Calculated properties

ScIrPtZn [F4̄3m, no. 216] by PET-OMat-S (machine-learned potential) => atomic volume 15.7 Å^3/atom
Ti₄NbRu₅ [P4/mmm, no. 123], (110) facet, thickness t = 4.3 Å by BLYP => theoretical energy band gap 0.00 eV
Li2PbS2Se [Cmc21] by PET-OMAD-S (machine-learned potential) => E_f -0.70 eV per atom
Cd₅HgS₂Se₄ [P1, no. 1] by r²SCAN => E_f -0.67 eV per atom
LaIrPtSi₂ [P4/nmm, no. 129], (100) facet, thickness t = 8.4 Å by GGA-PBEsol => WF 4.21 eV
Zr₂PdAu₃ [P4mm, no. 99], Ni on the Pd site, sublattice concentration 1/4 by GGA-PBEsol => substitution energy 0.80 eV
Zr4GeC2As [P-6m2], (11-20) surface, 8.4 Å film by HSE (remark: doubtful: it includes the strain energy of another functional's geometry) => surface energy γ 2.02 J m-2
Co₃PtPd [R3m, no. 160] by r²SCAN (remark: without LO-TO splitting) => highest-frequency Γ mode without LO–TO splitting 279 1/cm
CrB-type ScSi [Cmcm, no. 63] by PET-MAD-S 1.6 (machine-learned potential) => atomic volume 18.0 Å^3/atom
BaCu₂Al [P6₃/mmc, no. 194], (101̄0) facet, thickness t = 11.1 Å by HSE => WF 2.64 eV
CdZn₅Te₆ [P3m1, no. 156], In on the Zn site (site 4 of 5), sublattice concentration 1/15 by HSE (remark: doubtful: the run may have ended in a false, metastable or unconverged electronic or spin state) => theoretical width of the largest electronic gap close to EF 1.467 eV, theoretical energy gap between occupied and unoccupied states 0.000 eV
InAlPSb [P21/m], neutral P-on-Sb antisite, 32-atom cell, from the pure elements by r²SCAN => E_form -0.32 eV
Sc₆ZnSe₅ [C2/m, no. 12], (010) facet, thickness t = 17.2 Å by GGA-PBEsol => WF 3.11 eV
ScAg2In [Fm-3m], Zn substituting for Ag, 1 in 16 by HSE => density of electronic states g(E) within roughly 0.4 eV on either side of the Fermi level 0.286 states/eV per atom
Zr₆ZnSb₂ [P31m, no. 157], neutral vacancy on the Zr sublattice (11-fold site), supercell size: 27 atoms by DFT-LDA => density of electronic states g(E) within roughly 0.4 eV on either side of the Fermi level 0.936 states/eV per atom
SrMgCu₂ [P6₃/mmc, no. 194], neutral vacancy on the Sr sublattice, supercell size: 32 atoms by GGA-PBEsol => density of electronic states g(E) within roughly 0.4 eV on either side of the Fermi level 0.465 states/eV per atom
TiRhAs [P31m, no. 157], neutral vacancy on the Rh sublattice, 27-atom cell, chemical potentials of the pure elements by PET-OMAD-S (machine-learned potential) => E_form 1.10 eV
ordered HfTe₀.₇₅Se₀.₂₅ [C2, no. 5] by r²SCAN => crystal density 10.89 g cm⁻³, mean distance to the closest neighbouring atom 2.811 Å, a 5.274 Å, b-axis length 12.90 Å, cell parameter along the c axis 5.270 Å, conventional unit-cell parameter β 90.03 deg
TaSe2 [P-6m2], Ru substituting for Ta (site 1 of 3), 1 in 16 by r²SCAN (remark: doubtful: it includes the strain energy of another functional's geometry) => substitution energy 0.67 eV
Ca₂Pt₃CuGa₄ [P4̄m2, no. 115], Sc on the Ca site, sublattice concentration 1/8 by GAM (remark: doubtful: it includes the strain energy of another functional's geometry) => substitution energy 0.23 eV
Li₂TeI₆, neutral vacancy on the Li sublattice in a sheet, supercell size: 63 atoms by GGA-PBEsol => out-of-plane distance between the outermost atoms 3.413 Å, mean radial shift ⟨Δr⟩ of the defect's first neighbours (negative if inward) 0.025 Å, largest displacement magnitude among host-lattice atoms 0.048 Å
TiBr₂ [C2/m, no. 12], sheet, 3-layer stack by r2SCAN+rVV10+SOC => E_vac − E_VBM 4.48 eV
ordered Mg₀.₇₅Hg₀.₂₅S [Cmmm, no. 65], neutral vacancy on the S sublattice (next to 1 Hg and 5 Mg), supercell size: 32 atoms by DD-r2SCANH => theoretical width of the largest electronic gap close to EF 2.190 eV, theoretical energy gap between occupied and unoccupied states 2.190 eV
Nb₆MoSn [Pm3̄, no. 200], As on the Sn site, sublattice concentration 1/4 by r2SCAN+SOC => substitution energy -0.69 eV
CaAuCuGe2 [I-4m2] by PET-OMAD-S (machine-learned potential) => G_VRH 15.31 GPa, VRH Young's modulus 43.20 GPa, elastic stiffness coefficient c11 120.5 GPa, elastic stiffness coefficient c12 36.19 GPa, elastic stiffness coefficient c13 73.70 GPa, elastic stiffness coefficient c33 139.5 GPa
ordered PtS₀.₂SeTe₀.₈ [P3m1, no. 156], O on the Se site (site 4 of 5), sublattice concentration 1/15 by r2SCAN+D3(BJ) => density of electronic states g(E) within roughly 0.4 eV on either side of the Fermi level 0.290 states/eV per atom
SrFe2PAs [I4mm], Sn substituting for As, 1 in 5 by PET-OMat-S (machine-learned potential) => substitution energy 1.58 eV
hexagonal LaH₃O₃, (0001) facet, thickness t = 9.5 Å by GW (G0W0@PBEsol) (remark: doubtful) => theoretical energy band gap 6.27 eV
BiSbSeTe₂ [Cm, no. 8], sheet, 2-layer stack by HSE06+D3(BJ) => theoretical energy band gap 0.82 eV
Pb₃CdTeSe₃ [P4mm, no. 99] by HSE => theoretical energy band gap 0.30 eV
CuNbO₃ [P1̄, no. 2], (010) facet, thickness t = 4.5 Å by r²SCAN => E_vac − E_VBM 5.57 eV
CdTe [Pnma, no. 62], (001) facet, thickness t = 15.3 Å by SevenNet-0 (machine-learned potential) => surface energy γ 0.12 J m-2